{"formula": "Ag8TeSe3", "sg": "P1", "xc": "B3LYP", "remark": "doubtful: it includes the strain energy of another functional's geometry", "energy of mixing from Ag2Te and Ag2Se in the P212121 structure [meV/atom]": 3.396}